oxygen-deficient m-HfO₂, S.G. P21/c, 1.56% of the oxygen sublattice vacant without charge compensation (epitaxially constrained to the polar phase's +2% biaxially strained (001) plane, in its own most stable orientation, Hf₃₂O₆₃ cell) was studied in HSE06 on r²SCAN+rVV10 geometries (remark: not checked against measurements), where its calculated energy band gap (counting any defect levels) equals 2.70 eV.